Formula, Space group, System, Functional, Remark, Result
ordered Ge₀.₇₅Si₀.₂₅, "R3m, no. 160", -0.75% biaxial strain in the (0001) plane, Tersoff (force field), -, ΔE vs. the undeformed cell 1.510 meV atom⁻¹; average of the two in-plane principal stresses (tension taken as positive) -1.484 GPa
Ba₃Si₆N₄O₉, "P3, no. 143", -3% biaxial strain in the (0001) plane, SevenNet-l3i5 (machine-learned potential), -, ΔE vs. the undeformed cell 17.72 meV atom⁻¹; average of the two in-plane principal stresses (tension taken as positive) -6.469 GPa
Ga2TeSe, P-6m2, -2% uniaxial strain along [1-100], PBE+D3(BJ), -, ΔE vs. the undeformed cell 2.528 meV atom⁻¹; uniaxial stress (tension positive) -1.501 GPa
cubic CdF₂, -, +2.4% biaxial strain in the (111) plane, LDA, -, ΔE vs. the undeformed cell 4.836 meV atom⁻¹; average of the two in-plane principal stresses (tension taken as positive) 2.707 GPa
FePI, Pmn21, -2% uniaxial strain along [010], PBEsol+U, -, ΔE vs. the undeformed cell 2.957 meV atom⁻¹; uniaxial stress (tension positive) -2.727 GPa
CrCoO₄, "Cmcm, no. 63", +2.4% biaxial strain in the (010) plane, MACE-MPA-0 (machine-learned potential), -, ΔE vs. the undeformed cell 5.885 meV atom⁻¹; average of the two in-plane principal stresses (tension taken as positive) 2.859 GPa
WP₂, "C2/m, no. 12", +1.2% uniaxial strain along [001], PET-MAD-S 1.6 (machine-learned potential), -, ΔE vs. the undeformed cell 1.655 meV atom⁻¹; uniaxial stress (tension positive) 3.048 GPa
ordered Ge₀.₅Sn₀.₅TaC, "P3m1, no. 156", "+1% biaxial strain in the (0001) plane, other dimensions held", MACE-MPA-0 (machine-learned potential), -, ΔE vs. the undeformed cell 2.504 meV atom⁻¹; average of the two in-plane principal stresses (tension taken as positive) 2.309 GPa
HgGeO₃, "R32, no. 155", -3% biaxial strain in the (0001) plane, WC, -, ΔE vs. the undeformed cell 25.77 meV atom⁻¹; average of the two in-plane principal stresses (tension taken as positive) -11.67 GPa
tausonite (TiSrO₃), -, +1% uniaxial strain along [111], SCAN, doubtful: it includes the strain energy of another functional's geometry, ΔE vs. the undeformed cell -2.102 meV atom⁻¹
ordered PbS₀.₅Se₀.₅, "C2/m, no. 12", "+3% biaxial strain in the (001) plane, other dimensions held", r2SCAN, -, ΔE vs. the undeformed cell 19.22 meV atom⁻¹; average of the two in-plane principal stresses (tension taken as positive) 3.446 GPa
ordered Hg₀.₅Zn₀.₅S, "P3m1, no. 156", "+1% biaxial strain in the (10-10) plane, other dimensions held", Stillinger-Weber (force field), -, ΔE vs. the undeformed cell 2.569 meV atom⁻¹; average of the two in-plane principal stresses (tension taken as positive) 1.778 GPa
ε-Ti₂N, "P4₂/mnm, no. 136", +1.5% uniaxial strain along [100], GFN1-xTB (tight binding), -, ΔE vs. the undeformed cell -81.56 meV atom⁻¹; uniaxial stress (tension positive) -8.405 GPa
Ti4TaGa4Al, C2/m, +1% uniaxial strain along [001], SevenNet-l3i5 (machine-learned potential), -, ΔE vs. the undeformed cell 0.336 meV atom⁻¹; uniaxial stress (tension positive) 0.648 GPa
ordered Hf₀.₅Ti₀.₅Si, "Pmc2₁, no. 26", +1.2% uniaxial strain along [100], CHGNet 0.3.0 (machine-learned potential), -, ΔE vs. the undeformed cell 0.497 meV atom⁻¹; uniaxial stress (tension positive) 0.745 GPa
WSeTe, -, "two-dimensional crystal, +1.5% uniaxial strain along a shortest lattice vector", PET-OMat-S (machine-learned potential), -, ΔE vs. the undeformed cell 1.834 meV atom⁻¹; uniaxial stress (tension positive) 1.102 N/m
ordered Ge₀.₂₅Si₀.₇₅O₂, "C2/m, no. 12", +1% uniaxial strain along [001], rigid-ion Morse (force field), -, ΔE vs. the undeformed cell 0.941 meV atom⁻¹; uniaxial stress (tension positive) 3.455 GPa
SnZnCdO₄, "Imma, no. 74", -1.5% uniaxial strain along [100], LDA, -, ΔE vs. the undeformed cell 1.096 meV atom⁻¹; uniaxial stress (tension positive) -1.891 GPa
TaNbO5, P2/m, +2.25% shear strain between [010] and [100], PET-MAD-S 1.6 (machine-learned potential), -, ΔE vs. the undeformed cell -1.292 meV atom⁻¹; shear stress τ 1.205 GPa
sarcopside-type Ni₃P₂O₈, "P2₁/c, no. 14", +1% uniaxial strain along [010], PET-OMat-S (machine-learned potential), -, ΔE vs. the undeformed cell 0.609 meV atom⁻¹; uniaxial stress (tension positive) 1.783 GPa
Zr₂PbBaO₆, "I4mm, no. 107", +0.5% uniaxial strain along [100], MACE-MPA-0 (machine-learned potential), -, ΔE vs. the undeformed cell 0.216 meV atom⁻¹; uniaxial stress (tension positive) 0.902 GPa
Ti2Si3C5, R3m, +1.6% uniaxial strain along [1-100], SevenNet-l3i5+D3(BJ) (machine-learned potential), -, ΔE vs. the undeformed cell 2.001 meV atom⁻¹; uniaxial stress (tension positive) 3.604 GPa
ordered Si₀.₂₅Ge₀.₇₅O₂, "C2, no. 5", +3% uniaxial strain along [100], CHGNet 0.3.0 (machine-learned potential), -, ΔE vs. the undeformed cell 1.568 meV atom⁻¹; uniaxial stress (tension positive) 1.159 GPa
CsKGe2Br6, Pm, -2% uniaxial strain along [100], PBEsol, -, ΔE vs. the undeformed cell 0.644 meV atom⁻¹; uniaxial stress (tension positive) -0.278 GPa